At the HSEsol level, ZnVO3 (010) in Cmcm (5.1 Å thick film) shows an ionization potential of 7.00 eV.